First-principles data

When a pair made of Zr substituting for Al and Mg substituting for Al (Zr_Al–Mg_Al) in AlN (charge -1, spin 1/2, about Cs symmetry, nucleus: Al with 4 N at 1.83 to 1.90 Å, 3.13 Å from the atom with the most spin, mean of 2 alike) is calculated with HSE06 (remark: the isotropic part lacks core polarization), the a_iso(²⁷Al) is 6.36 MHz and the b(²⁷Al) = (A∥ − A_iso)/2 is 1.05 MHz.
When Cd on Ga's site next to Fe on Ga's site in wurtzite GaN (P63mc) (charge 0, spin 2, about C1 symmetry, nucleus: Cd with 4 N at 2.16 to 2.24 Å, part of the defect, 3.2 Å from the atom with the most spin) is calculated with DD-PBE0 on HSE06 geometries, the local spin population from Voronoi analysis is -0.007 electrons.
When an ordered monolayer of the carboxylic acid C8H8O2 (R-COOH → RCOO* + ½ H2, R = benzyl) on bare Ir(111) surface (surface density 5.24 molecules per nm², 2 in each cell) is calculated with rev-vdW-DF2 (remark: this kind of calculation missed its lab check), the film thickness from the topmost atom of the uncoated substrate to the topmost atom of the monolayer, ignoring hydrogen is 7.6 Å.
We ran PBEsol ΔSCF on r²SCAN+rVV10 geometries on a surface F atom (bonded to Hf; 0.5 Å below the adsorbate-free surface's top heavy atom) beside intact adsorbed ZnEt2 on F-terminated m-HfO2(-111) (18.3 F nm⁻²) (at a coverage of 0.76/nm²) (remark: its lab check passed, but had no case like this; the surface is metastable, as it has a lower form; a bond of the surface opens) and found that its F 1s binding energy (referenced to the vacuum level of the adsorbate-free surface, calibrated to one measured line) is 691.01 eV.
We ran LAK on r²SCAN geometries on an O atom (bonded to 2 In and 2 Zn; 3.26 Å from the defect) at interstitial H (charge -1; as a hydroxyl; nearest metals Zn at 2.5 Å, Zn at 2.7 Å, In at 2.8 Å, Zn at 2.8 Å and In at 3.1 Å) in amorphous In-Zn oxide (In:Zn = 1:2) (remark: such values missed their lab check; a learned potential made the glass; it may ionize in a larger cell; metals trap two of the electrons, and in HSE06 such forms are almost never as stable as charge +1; includes a lasting rearrangement of the glass) and found that its NQCC C_Q for ¹⁷O is -1.84 MHz.
When an O atom (bonded to 3 Ga; 2.85 Å from the defect) at an O vacancy holding one H (charge +1; as H on metal; the missing O was bonded to 3 Ga; nearest metals Ga at 1.7 Å, Ga at 2.7 Å, Ga at 2.8 Å, Ga at 3.1 Å and Ga at 3.4 Å) in amorphous Ga-Zn oxide (Ga:Zn = 5:1) is calculated with r2SCAN (remark: not checked against measurements; a learned potential made the glass; without the cell's charged background, about 0.2 eV higher per unit of positive charge; with the core hole its sign may differ), the initial-state O 1s binding energy relative to the average for oxygen in the defect-free film is -0.16 eV and the O 1s binding energy shift in the initial-state approximation, relative to the same atom without the defect is 0.03 eV.
We ran HSE06 on Hf-site C near the a-HfO2/a-SiO2 interface (site in the amorphous SiO2 film, 0.1 Å off interface 2, CN = 7 (O)) (remark: one site in one model; this method missed its lab check) and found that its isotropic 17O hyperfine parameter at the most spin-polarized atom in charge state +1 is -47.6 MHz.
We ran PBEsol ΔSCF on r²SCAN+rVV10 geometries on a surface Ru atom (bonded to 9 Ru, and to O of the adsorbate; 0.1 Å above the adsorbate-free surface's top heavy atom; one of 2 alike) beside intact adsorbed (3-aminopropyl)triethoxysilane on clean Ru(0001) surface (at a coverage of 0.63/nm²) (remark: its lab check passed, but had no case like this) and found that its Ru 3d5/2 core-level binding energy (CLBE, Fermi-level reference, aligned to one measured peak) is 279.79 eV and its Ru 3d5/2 binding energy shift relative to the substrate peak is -0.21 eV.